Computed values

DFT (r2SCAN) run on amorphous indium gallium zinc oxide with an atomic ratio of In:Ga:Zn = 2:2:1, O atom (bonded to 2 In and 1 Ga; 2.55 Å from the defect) at interstitial H (charge -1; as H on metal; nearest metals Ga at 1.8 Å, In at 1.9 Å, Ga at 2.8 Å, In at 3.1 Å and In at 3.3 Å) (remark: such values missed their lab check; a learned potential made the glass; usually not the lowest form at this charge) finished: ¹⁷O quadrupole coupling C_Q (eQV_zz/h) = 5.27 MHz, quadrupole asymmetry parameter η = 0.32
LAK on r²SCAN geometries run on amorphous indium gallium zinc oxide with an atomic ratio of In:Ga:Zn = 3:1:2, O atom (bonded to 2 In and 2 Zn; 3.42 Å from the defect) at an O vacancy holding one H (charge +1; as H on metal; the missing O was bonded to 4 In; nearest metals In at 2.0 Å, In at 2.3 Å, In at 2.4 Å, In at 2.4 Å and In at 3.4 Å) (remark: such values missed their lab check; a learned potential made the glass; the structure isn't a minimum in HSE06; includes a lasting rearrangement of the glass) finished: ¹⁷O quadrupole coupling C_Q (eQV_zz/h) = 2.25 MHz
HSE06 on r²SCAN geometries run on low-density amorphous InGaZnO4 (5.24 g/cm³), O atom (bonded to 2 Ga and 1 Zn at 1.84 to 1.98 Å), defect-free, quenched sample 3 (remark: such values missed their lab check; a learned potential made the glass) finished: ¹⁷O quadrupole coupling C_Q (eQV_zz/h) = 5.34 MHz
HSE06 on r²SCAN geometries run on amorphous InZnO_x (In/Zn = 1/1), O atom (bonded to 3 In and 1 Zn; 3.49 Å from the defect) at an O vacancy holding one H (charge -1; as H on metal; the missing O was bonded to 3 In and 1 Zn; nearest metals In at 1.7 Å, In at 2.3 Å, In at 2.5 Å, In at 2.5 Å and Zn at 3.5 Å) (remark: such values missed their lab check; a learned potential made the glass; it may ionize in a larger cell; metals trap two of the electrons, and in HSE06 such forms are almost never as stable as charge +1) finished: ¹⁷O quadrupole coupling C_Q (eQV_zz/h) = -2.70 MHz
DFT (r2SCAN) run on amorphous In-Ga-Zn oxide (In:Ga:Zn = 2:1:1), O atom (neighbours In at 2.05 Å (which has 4 O), Ga at 2.07 Å (5 O), In at 2.14 Å (5 O), In at 2.40 Å (6 O); 3.67 Å from the defect) at an O vacancy holding two H (charge 0; as two H on metals; the missing O was bonded to 4 In; nearest metals In at 1.9 Å, In at 2.4 Å, In at 2.6 Å, In at 3.5 Å and In at 3.6 Å) (remark: such values missed their lab check; a learned potential made the glass; includes a lasting rearrangement of the glass) finished: ¹⁷O quadrupole coupling C_Q (eQV_zz/h) = -2.59 MHz, quadrupole asymmetry parameter η = 0.63
r²SCAN with semicore states run on amorphous indium gallium zinc oxide with an atomic ratio of In:Ga:Zn = 1:3:2, O atom (bonded to 1 In, 1 Ga and 1 Zn at 1.84 to 2.09 Å), defect-free, quenched sample 4 (remark: such values missed their lab check; a learned potential made the glass) finished: ¹⁷O quadrupole coupling C_Q (eQV_zz/h) = 4.94 MHz
LAK on r²SCAN geometries run on amorphous indium gallium zinc oxide with an atomic ratio of In:Ga:Zn = 1:1:4, O atom (bonded to 1 Ga and 2 Zn; to 1 Ga and 3 Zn without the defect; 3.29 Å from the defect) at interstitial H (charge -1; as H on metal; nearest metals In at 1.8 Å, Ga at 2.4 Å, Zn at 2.6 Å, Zn at 2.7 Å and Ga at 3.3 Å) (remark: such values missed their lab check; a learned potential made the glass; usually not the lowest form at this charge) finished: ¹⁷O quadrupole coupling C_Q (eQV_zz/h) = 2.75 MHz
HSE06 on r²SCAN geometries run on amorphous indium gallium zinc oxide with an atomic ratio of In:Ga:Zn = 5:1:6, O atom (bonded to 2 In and 2 Zn; to 2 In and 1 Zn without the defect; 3.50 Å from the defect) at an O vacancy holding one H (charge +1; as H on metal; the missing O was bonded to 2 In and 2 Zn; nearest metals Zn at 2.0 Å, In at 2.2 Å, Zn at 2.2 Å, In at 2.3 Å and Ga at 3.7 Å) (remark: such values missed their lab check; a learned potential made the glass) finished: ¹⁷O quadrupole coupling C_Q (eQV_zz/h) = -3.67 MHz
LAK on r²SCAN geometries run on amorphous In-Ga-Zn oxide (In:Ga:Zn = 5:1:3), O atom (bonded to 3 In at 2.06 to 2.10 Å), defect-free, quenched sample 4 (remark: such values missed their lab check; a learned potential made the glass) finished: ¹⁷O quadrupole coupling C_Q (eQV_zz/h) = 4.45 MHz
LAK on r²SCAN geometries run on amorphous indium gallium zinc oxide with an atomic ratio of In:Ga:Zn = 2:1:3, O atom (bonded to 1 In, 1 Ga and 2 Zn; 3.04 Å from the defect) at an O vacancy holding one H (charge -1; as H on metal; the missing O was bonded to 1 In, 2 Ga and 1 Zn; nearest metals Ga at 1.3 Å, In at 1.7 Å, Zn at 2.7 Å, Ga at 3.1 Å and Zn at 3.3 Å) (remark: such values missed their lab check; a learned potential made the glass; metals trap two of the electrons, and in HSE06 such forms are almost never as stable as charge +1; the sign means little, as η is near 1) finished: ¹⁷O quadrupole coupling C_Q (eQV_zz/h) = -2.68 MHz
LAK on r²SCAN geometries run on amorphous Ga2O3, O atom (bonded to 3 Ga; 3.24 Å from the defect) at interstitial H (charge -1; as H on metal; nearest metals Ga at 1.6 Å, Ga at 2.3 Å, Ga at 2.6 Å, Ga at 2.7 Å and Ga at 3.1 Å) (remark: such values missed their lab check; a learned potential made the glass; usually not the lowest form at this charge; includes a lasting rearrangement of the glass) finished: ¹⁷O quadrupole coupling C_Q (eQV_zz/h) = 6.10 MHz
LAK on r²SCAN geometries run on amorphous InZnO_x (In/Zn = 2/1), O atom (bonded to 4 In; 3.27 Å from the defect) at interstitial H (charge +1; as a hydroxyl; nearest metals Zn at 2.7 Å, In at 2.7 Å, In at 2.9 Å, Zn at 3.0 Å and In at 3.2 Å) (remark: such values missed their lab check; a learned potential made the glass) finished: ¹⁷O quadrupole coupling C_Q (eQV_zz/h) = 0.93 MHz
LAK on r²SCAN geometries run on amorphous indium gallium zinc oxide with an atomic ratio of In:Ga:Zn = 3:1:1, O atom (bonded to 2 In and 2 Ga; 3.49 Å from the defect) at an O vacancy (charge 0; the missing O was bonded to 3 In; nearest metals In at 1.9 Å, In at 1.9 Å, In at 2.0 Å, Ga at 3.5 Å and In at 3.8 Å) (remark: such values missed their lab check; a learned potential made the glass) finished: ¹⁷O quadrupole coupling C_Q (eQV_zz/h) = 4.00 MHz
LAK on r²SCAN geometries run on amorphous InZnO_x (In/Zn = 1/3), O atom (bonded to 4 Zn; 2.98 Å from the defect) at an O vacancy holding two H (charge +2; as one H on metal and a hydroxyl; the missing O was bonded to 2 In and 2 Zn; nearest metals Zn at 1.8 Å, Zn at 2.3 Å, In at 2.5 Å, In at 2.6 Å and Zn at 2.8 Å) (remark: such values missed their lab check; a learned potential made the glass) finished: ¹⁷O quadrupole coupling C_Q (eQV_zz/h) = 2.22 MHz
HSE06 on r²SCAN geometries run on amorphous In-Ga-Zn oxide (In:Ga:Zn = 2:1:2), O atom (bonded to 1 In, 1 Ga and 1 Zn at 1.85 to 2.18 Å), defect-free, quenched sample 2 (remark: such values missed their lab check; a learned potential made the glass; the sign means little, as η is near 1) finished: ¹⁷O quadrupole coupling C_Q (eQV_zz/h) = 4.24 MHz
DFT (r2SCAN) run on amorphous-phase In2O3, O atom (bonded to 4 In; 2.56 Å from the defect) at an O vacancy holding two H (charge +2; as one H on metal and a hydroxyl; the missing O was bonded to 4 In; nearest metals In at 2.1 Å, In at 2.5 Å, In at 2.8 Å, In at 2.9 Å and In at 3.5 Å) (remark: such values missed their lab check; a learned potential made the glass) finished: ¹⁷O quadrupole coupling C_Q (eQV_zz/h) = 3.43 MHz, quadrupole asymmetry parameter η = 0.25
DFT (r2SCAN) run on amorphous indium gallium zinc oxide with an atomic ratio of In:Ga:Zn = 1:3:6, O atom (bonded to 1 Ga and 3 Zn; 3.57 Å from the defect) at an O vacancy holding one H (charge +1; as H on metal; the missing O was bonded to 1 In and 2 Zn; nearest metals Zn at 1.9 Å, In at 2.1 Å, Zn at 2.4 Å, Zn at 3.0 Å and Zn at 3.0 Å) (remark: such values missed their lab check; a learned potential made the glass) finished: ¹⁷O quadrupole coupling C_Q (eQV_zz/h) = -2.10 MHz, quadrupole asymmetry parameter η = 0.61
HSE06 on r²SCAN geometries run on amorphous InGaO_x (In/Ga = 3/1), O atom (bonded to 1 In and 2 Ga at 1.82 to 2.15 Å) (the higher in coupling of 2 such), defect-free, quenched sample 4 (remark: such values missed their lab check; a learned potential made the glass) finished: ¹⁷O quadrupole coupling C_Q (eQV_zz/h) = 5.98 MHz
HSE06 on r²SCAN geometries run on amorphous In-Ga-Zn oxide (In:Ga:Zn = 1:1:2), O atom (bonded to 1 In and 2 Ga; 2.61 Å from the defect) at an O vacancy (charge 0; the missing O was bonded to 2 Ga and 1 Zn; nearest metals Ga at 1.4 Å, Ga at 1.4 Å, Zn at 2.1 Å, In at 3.1 Å and Zn at 3.2 Å) (remark: such values missed their lab check; a learned potential made the glass) finished: ¹⁷O quadrupole coupling C_Q (eQV_zz/h) = 6.29 MHz